DFT results

TiV5Ga2 (P-4m2) | r²SCAN | Ga 4p PDOS per atom integrated over occupied states: 2.8 | barycentre of the filled part of the Ga 4p band referenced to the Fermi energy: -2.79 eV
NaNiAlF6 (P42nm) | r2SCAN+U shifted to the HSE06 gap | long-wavelength refractive index: 1.42 | ε_inf: 2.02 | refractive index at 589 nm: 1.43 | Δn (long-wavelength limit): 0.019 | optical birefringence at 589 nm: 0.020 | Abbe value: 98
SrIr2Al10 (Cmcm) | r²SCAN | CIE L*: 83 | colour parameter a*: -1 | CIE b*: -1 | C* value in CIELAB color space: 1
Hf3VGa2N2 (P3m1) | r²SCAN | ΔE_f: -1.1 eV/atom
BaU2N4 (Fd-3m) | r²SCAN | Ba 5p PDOS per atom integrated over occupied states: 5.9 | centre of gravity of the occupied Ba 5p states with respect to the top of the valence band: -12.80 eV | U 6d PDOS per atom integrated over occupied states: 1.8 | centre of gravity of the occupied U 6d states with respect to the top of the valence band: -3.50 eV | U 5f PDOS per atom integrated over occupied states: 2.7 | centre of gravity of the occupied U 5f states with respect to the top of the valence band: -1.51 eV
Mn2Al (I4/mmm) | r²SCAN | K_0: 87 GPa
MgNi2O4 (Pbcm) | r2SCAN+U | mean atomic volume: 9 A^3/atom
RbCaMnCl5 (C2/c) | r2SCAN+U+rVV10 | b-axis electron effective mass: 0.83 m0 | conduction-band effective mass 18° off the bc-plane normal: 0.84 m0 | electron m* at 18° relative to the c axis: 0.94 m0
LiNd2HO3 (Immm) | r²SCAN | average QTAIM atomic volume of Li: 2.5 Å³ | average QTAIM atomic volume of Nd: 16.0 Å³ | average QTAIM atomic volume of O: 13.2 Å³ | average QTAIM atomic volume of H: 7.4 Å³
K3AgMn2Cl8 (P-3m1) | r2SCAN+U+rVV10 | d_NN(Mn–Cl): 2.29 Å | d_NN(Ag–Cl): 2.67 Å | d_NN(K–Cl): 2.95 Å
HfPd6In5 (Cmmm) | r²SCAN | C44: 52.3 GPa | C55: 58.6 GPa | C66: 17.7 GPa
PuNi3-type YNi3 | r²SCAN | K_0: 144 GPa
Cs3NaTh2Se6 (C2/m) | r2SCAN+rVV10 | Cs 5p PDOS per atom integrated over occupied states: 6.0 | centre of gravity of the occupied Cs 5p states with respect to the top of the valence band: -7.78 eV | Th 6d PDOS per atom integrated over occupied states: 2.3 | Th 5f PDOS per atom integrated over occupied states: 0.6 | centre of gravity of the occupied Th 5f states with respect to the top of the valence band: -0.49 eV | Se 4p PDOS per atom integrated over occupied states: 4.9
TiV2Co (Immm) | r²SCAN | titanium site moment: -0.21 Bohr magnetons | vanadium site moment: -0.03 Bohr magnetons | cobalt site moment: 1.17 Bohr magnetons
Li2CrO4 (R-3) | r²SCAN | bandgap pressure coefficient α_P: 5.6 meV/GPa | calculated dE_g/d ln V: -0.28 eV | calculated change in the smallest direct energy gap per unit volumetric strain: -0.34 eV | hydrostatic bulk modulus: 50.2 GPa
TlCaTiCl6 (C2/c) | r2SCAN+U+rVV10 shifted to the HSE06 gap | calculated onset–gap separation (E_onset − E_gap): 0.16 eV | energy at which direct absorption first reaches 10 per micrometre: 4.70 eV | α_direct at λ = 589 nm: 0.00 per μm | ideal solar cell efficiency for a 0.5 μm thick absorber with direct absorption only: 2.8 %
Ti5Si (Cmmm) | r²SCAN | d ln M/d ln V: 2.93 | hydrostatic bulk modulus: 121 GPa
Na2CoTiF8 (Cmmm) | r2SCAN+U | ΔE_f: -3.1 eV/atom
Y2ZnSb4 (P-4m2) | r2SCAN+rVV10 | N(E_F) with SOC: 0.31 per eV per atom
CdBeO2 (Pna21) | r²SCAN | mean net atomic charge of Cd from Bader analysis: 1.21 e | mean net atomic charge of Be from Bader analysis: 1.76 e | mean net atomic charge of O from Bader analysis: -1.49 e
ordered Mg7In0.5Ga0.5 (P4/mmm) | r²SCAN | Ga 4p PDOS per atom integrated over occupied states: 3.6 | barycentre of the filled part of the Ga 4p band referenced to the Fermi energy: -2.42 eV
Ti2NiGa (P4/mmm) | r²SCAN | ΔE_f: -0.4 eV/atom
K3Cu2O4 (Cmcm) | HSE | calculated bandgap energy: 2.1 eV
Ga2Te2BrCl (Cm) | r2SCAN+rVV10 | mean atomic volume: 32 A^3/atom